| crystal | space group | method | result |
|---|---|---|---|
| Al18Mo2Mg3 | Fd-3m | r²SCAN | interband part of Im ε(ω) at a photon energy of 3 eV 24; interband part of Im ε(ω) at a photon energy of 5 eV 6.4 |
| CrBiSe2 | R-3m | r²SCAN+rVV10 | interband part of Im ε(ω) at a photon energy of 0.5 eV 0.41; interband part of Im ε(ω) at a photon energy of 0.75 eV 1.9; interband part of Im ε(ω) at a photon energy of 1 eV 3.8; interband part of Im ε(ω) at a photon energy of 1.25 eV 7.6; interband part of Im ε(ω) at a photon energy of 1.5 eV 10; interband part of Im ε(ω) at a photon energy of 2 eV 15 |
| FeNi6Cu | P-6m2 | r²SCAN | interband part of Im ε(ω) at a photon energy of 3 eV 12; interband part of Im ε(ω) at a photon energy of 5 eV 5.3 |
| Ga4Au4Mg3 | Immm | r²SCAN | interband part of Im ε(ω) at a photon energy of 0.5 eV 102; interband part of Im ε(ω) at a photon energy of 0.75 eV 63; interband part of Im ε(ω) at a photon energy of 1 eV 44; interband part of Im ε(ω) at a photon energy of 1.25 eV 33; interband part of Im ε(ω) at a photon energy of 1.5 eV 27; interband part of Im ε(ω) at a photon energy of 2 eV 19 |
| Al3Hf3C5 | P63/mmc | r²SCAN | interband part of Im ε(ω) at a photon energy of 0.5 eV 0.00; interband part of Im ε(ω) at a photon energy of 0.75 eV 0.00; interband part of Im ε(ω) at a photon energy of 1 eV 0.01; interband part of Im ε(ω) at a photon energy of 1.25 eV 0.33; interband part of Im ε(ω) at a photon energy of 1.5 eV 5.2; interband part of Im ε(ω) at a photon energy of 2 eV 12 |
| AlPtNiTi | F-43m | r²SCAN | interband part of Im ε(ω) at a photon energy of 0.5 eV 35; interband part of Im ε(ω) at a photon energy of 0.75 eV 52; interband part of Im ε(ω) at a photon energy of 1 eV 23; interband part of Im ε(ω) at a photon energy of 1.25 eV 15; interband part of Im ε(ω) at a photon energy of 1.5 eV 18; interband part of Im ε(ω) at a photon energy of 2 eV 16 |
| VPt2Zn | P4/mmm | r²SCAN | interband part of Im ε(ω) at a photon energy of 0.5 eV 53; interband part of Im ε(ω) at a photon energy of 0.75 eV 41; interband part of Im ε(ω) at a photon energy of 1 eV 49; interband part of Im ε(ω) at a photon energy of 1.25 eV 40; interband part of Im ε(ω) at a photon energy of 1.5 eV 33; interband part of Im ε(ω) at a photon energy of 2 eV 25 |
| Al2Au2AgSr | P-3m1 | r²SCAN | interband part of Im ε(ω) at a photon energy of 3 eV 10; interband part of Im ε(ω) at a photon energy of 5 eV 3.9 |
| CsCl-type PbS | - | r²SCAN | interband part of Im ε(ω) at a photon energy of 3 eV 22; interband part of Im ε(ω) at a photon energy of 5 eV 8.5 |
| AgCuSr4N2 | Amm2 | r²SCAN | interband part of Im ε(ω) at a photon energy of 3 eV 6.1; interband part of Im ε(ω) at a photon energy of 5 eV 2.8 |
| Au5Zn3 | Immm | r²SCAN | interband part of Im ε(ω) at a photon energy of 3 eV 6.6; interband part of Im ε(ω) at a photon energy of 5 eV 4.3 |
| CuTa4Si | I422 | r²SCAN | interband part of Im ε(ω) at a photon energy of 3 eV 18; interband part of Im ε(ω) at a photon energy of 5 eV 8.9 |
| GaZn4Au3Y2 | P-4m2 | r²SCAN | interband part of Im ε(ω) at a photon energy of 0.5 eV 96; interband part of Im ε(ω) at a photon energy of 0.75 eV 48; interband part of Im ε(ω) at a photon energy of 1 eV 33; interband part of Im ε(ω) at a photon energy of 1.25 eV 20; interband part of Im ε(ω) at a photon energy of 1.5 eV 14; interband part of Im ε(ω) at a photon energy of 2 eV 8.8 |
| TaNbFe | I4mm | r²SCAN | interband part of Im ε(ω) at a photon energy of 3 eV 21; interband part of Im ε(ω) at a photon energy of 5 eV 15 |
| GdMnSi | P4/nmm | r²SCAN | interband part of Im ε(ω) at a photon energy of 3 eV 12; interband part of Im ε(ω) at a photon energy of 5 eV 8.9 |
| Y8Pt3PTe4 | R-3m | r²SCAN+rVV10 | interband part of Im ε(ω) at a photon energy of 3 eV 10; interband part of Im ε(ω) at a photon energy of 5 eV 8.8 |
| Zn4CuPt15 | P4/mmm | r²SCAN | interband part of Im ε(ω) at a photon energy of 0.5 eV 86; interband part of Im ε(ω) at a photon energy of 0.75 eV 49; interband part of Im ε(ω) at a photon energy of 1 eV 48; interband part of Im ε(ω) at a photon energy of 1.25 eV 39; interband part of Im ε(ω) at a photon energy of 1.5 eV 30; interband part of Im ε(ω) at a photon energy of 2 eV 22 |
| Zr5Ge3 | I4/mcm | r²SCAN | interband part of Im ε(ω) at a photon energy of 3 eV 13; interband part of Im ε(ω) at a photon energy of 5 eV 12 |
| AlCo2B2 | Cmmm | r²SCAN | interband part of Im ε(ω) at a photon energy of 0.5 eV 54; interband part of Im ε(ω) at a photon energy of 0.75 eV 36; interband part of Im ε(ω) at a photon energy of 1 eV 23; interband part of Im ε(ω) at a photon energy of 1.25 eV 17; interband part of Im ε(ω) at a photon energy of 1.5 eV 15; interband part of Im ε(ω) at a photon energy of 2 eV 11 |
| SrZn2Al | Pnma | r²SCAN | interband part of Im ε(ω) at a photon energy of 0.5 eV 59; interband part of Im ε(ω) at a photon energy of 0.75 eV 33; interband part of Im ε(ω) at a photon energy of 1 eV 25; interband part of Im ε(ω) at a photon energy of 1.25 eV 22; interband part of Im ε(ω) at a photon energy of 1.5 eV 20; interband part of Im ε(ω) at a photon energy of 2 eV 21 |
| GaIrCa2 | R3m | r²SCAN+rVV10 | interband part of Im ε(ω) at a photon energy of 0.5 eV 76; interband part of Im ε(ω) at a photon energy of 0.75 eV 44; interband part of Im ε(ω) at a photon energy of 1 eV 15; interband part of Im ε(ω) at a photon energy of 1.25 eV 7.0; interband part of Im ε(ω) at a photon energy of 1.5 eV 6.4; interband part of Im ε(ω) at a photon energy of 2 eV 13 |
| Ba2In17 | R-3m | r²SCAN | interband part of Im ε(ω) at a photon energy of 3 eV 7.1; interband part of Im ε(ω) at a photon energy of 5 eV 1.5 |
| Ga5Cu7Zr | Imm2 | r²SCAN | interband part of Im ε(ω) at a photon energy of 0.5 eV 99; interband part of Im ε(ω) at a photon energy of 0.75 eV 69; interband part of Im ε(ω) at a photon energy of 1 eV 40; interband part of Im ε(ω) at a photon energy of 1.25 eV 30; interband part of Im ε(ω) at a photon energy of 1.5 eV 23; interband part of Im ε(ω) at a photon energy of 2 eV 21 |
| Ga2Ir3Ca | P6/mmm | r²SCAN | interband part of Im ε(ω) at a photon energy of 3 eV 7.3; interband part of Im ε(ω) at a photon energy of 5 eV 4.8 |